Simulation summary

LDA gives HfGeTi2O8 (Pmm2) (+2.25% shear strain between [010] and [001]) a hole effective mass (harmonic mean over directions) of 2.259 m_e.
LDA predicts that GeBi3SbTe7 (P3m1) (-3% biaxial strain in the (0001) plane) (remark: doubtful: the gap is so narrow that the bands may be inverted) has a hole effective mass (harmonic mean over directions) of 0.075 m_e.
PBE+D3(BJ) predicts that AlBN2 (P-3m1) (at 1.5 GPa) has a hole effective mass (harmonic mean over directions) of 2.429 m_e.
PBEsol gives ordered ZnS<sub>0.5</sub>Se<sub>0.5</sub> (P3m1, trigonal) (-3% equibiaxial strain in (0001)) a hole effective mass (harmonic mean over directions) of 0.354 m_e, an E<sub>strain</sub> of 18.02 meV/atom and a ⟨σ<sub>∥</sub>⟩ (tension positive) of -4.633 GPa.
LDA predicts that Nb<sub>2</sub>O<sub>5</sub> (niobium oxide) (Pmm2, orthorhombic) has a hole effective mass (harmonic mean over directions) of 1.932 m_e.
SCAN predicts that La<sub>3</sub>YO<sub>6</sub> (lanthanum yttrium oxide) (Pm, monoclinic) (-0.5% equibiaxial strain in (001)) (remark: doubtful) has a hole effective mass (harmonic mean over directions) of 1.760 m_e.
PBE predicts that Ga<sub>5</sub>AlN<sub>6</sub> (gallium aluminum nitride) (Cm, monoclinic) (-1.2% equibiaxial strain in (001)) has a hole effective mass (harmonic mean over directions) of 0.480 m_e, an E<sub>strain</sub> of 4.373 meV/atom and a ⟨σ<sub>∥</sub>⟩ (tension positive) of -5.139 GPa.
PBE predicts that GaAl<sub>2</sub>SbAs<sub>2</sub> (I-4m2, tetragonal) (at a pressure of 2 GPa) has a hole effective mass (harmonic mean over directions) of 0.156 m_e.
PBE predicts that Zn2As2O7 (C2/m) (+2.4% biaxial strain in the (010) plane) has a hole effective mass (harmonic mean over directions) of 1.587 m_e, an E<sub>strain</sub> of 5.868 meV/atom and a ⟨σ<sub>∥</sub>⟩ (tension positive) of 3.398 GPa.
rev-vdW-DF2 predicts that Sc<sub>2</sub>Ge<sub>2</sub>Te<sub>5</sub> (P-3m1, trigonal) (remark: doubtful) has a hole effective mass (harmonic mean over directions) of 0.628 m_e.
rev-vdW-DF2 predicts that Ge4SSe3 (Pmc21) (-3% uniaxial strain along [100]) (remark: doubtful) has a hole effective mass (harmonic mean over directions) of 0.401 m_e.
PBE gives AlTaO<sub>4</sub> (aluminum tantalum oxide) (C2/m, monoclinic) (-2% equibiaxial strain in (001)) a hole effective mass (harmonic mean over directions) of 2.401 m_e.
PBE predicts that ordered Hf<sub>0.5</sub>Zr<sub>0.25</sub>Ti<sub>0.25</sub>O<sub>2</sub> (P2, monoclinic) (ε_[001] = +1.6%, uniaxial) (remark: doubtful) has a hole effective mass (harmonic mean over directions) of 3.160 m_e.
PBE gives CdS (P63mc) a hole effective mass (harmonic mean over directions) of 0.306 m_e. Experiment gives CdS (wurtzite, P63mc) a hole mass of 0.8 m_e.
PBEsol gives BaPbZr<sub>2</sub>O<sub>6</sub> (barium lead zirconium oxide) (Pmm2, orthorhombic) (at a pressure of 2.5 GPa) (remark: doubtful) a hole effective mass (harmonic mean over directions) of 1.624 m_e.
PBEsol predicts that Zn<sub>6</sub>S<sub>2</sub>Se<sub>3</sub>Te (P3m1, trigonal) (remark: doubtful: the gap is so narrow that the bands may be inverted) has a hole effective mass (harmonic mean over directions) of 0.270 m_e.
LAK gives Hf2TiSiO8 (I-4m2) (+2.4% shear strain between [110] and [001]) a hole effective mass (harmonic mean over directions) of 4.554 m_e, an E<sub>strain</sub> of 1.353 meV/atom and a shearing stress of 1.307 GPa.
PBEsol predicts that ordered Mg<sub>0.5</sub>Cd<sub>0.5</sub>S<sub>0.25</sub>Se<sub>0.25</sub>Te<sub>0.5</sub> (Pmm2, orthorhombic) (-0.5% equibiaxial strain in (001)) has a hole effective mass (harmonic mean over directions) of 0.293 m_e.
PBEsol predicts that marcasite RuP<sub>2</sub> (remark: doubtful) has a hole effective mass (harmonic mean over directions) of 0.257 m_e.
PBE predicts that Pb2ZrSnO6 (P4mm) has a hole effective mass (harmonic mean over directions) of 0.684 m_e.
TASK predicts that CoGa<sub>2</sub>O<sub>4</sub> (cobalt gallium oxide) (Fd-3m, cubic) (remark: doubtful: the result may have an error that comes from the set-up or the analysis) has a hole effective mass (harmonic mean over directions) of 3.565 m_e.
LDA gives SrMgSe<sub>2</sub> (strontium magnesium selenide) (R-3m, rhombohedral) a hole effective mass (harmonic mean over directions) of 0.333 m_e.
PBEsol+D3 gives ordered Cd<sub>0.5</sub>Zn<sub>0.5</sub>Te (P3m1, trigonal) a hole effective mass (harmonic mean over directions) of 0.223 m_e.
GLLB-SC predicts that an atomically thin sheet of ordered W<sub>0.5</sub>Mo<sub>0.5</sub>S<sub>1.5</sub>Se<sub>0.5</sub> (uniaxial strain ε<sub>yy</sub> = -0.8%, y in-plane and ⊥ shortest lattice vector) has a hole effective mass (harmonic mean over directions) of 0.489 m_e.
WC gives ordered In<sub>0.5</sub>Sc<sub>0.25</sub>Al<sub>0.25</sub>N (Cm, monoclinic) (ε_[100] = +1%, uniaxial) a hole effective mass (harmonic mean over directions) of 1.473 m_e, an E<sub>strain</sub> of 0.689 meV/atom and a uniaxial stress (tension positive) of 1.577 GPa.
SCAN gives AlBP<sub>2</sub> (P3m1, trigonal) (+2% (0001) biaxial strain, out-of-plane dimension fixed) a hole effective mass (harmonic mean over directions) of 0.420 m_e.
LDA gives ordered Na<sub>0.5</sub>Li<sub>0.5</sub>CuTe (P-3m1, trigonal) a hole effective mass (harmonic mean over directions) of 0.221 m_e.
PBE predicts that InGa2Al3N6 (Cm) (remark: doubtful) has a hole effective mass (harmonic mean over directions) of 0.680 m_e.
PBE+D3(BJ) gives an atomically thin sheet of In<sub>5</sub>GaSe<sub>6</sub> (indium gallium selenide) (remark: doubtful) a hole effective mass (harmonic mean over directions) of 3.863 m_e.
PBEsol gives Ce2HfO6 (Immm) (+1% uniaxial strain along [100]) a hole effective mass (harmonic mean over directions) of 1.542 m_e, an E<sub>strain</sub> of 0.694 meV/atom and a uniaxial stress (tension positive) of 2.009 GPa.
mBJ predicts that InAlO<sub>3</sub> (indium aluminum oxide) (Cm, monoclinic) (remark: doubtful) has a hole effective mass (harmonic mean over directions) of 4.667 m_e.
PBE gives CdHgIn2Al2O8 (Pm) (-2.4% biaxial strain in the (001) plane) (remark: doubtful) a hole effective mass (harmonic mean over directions) of 1.864 m_e.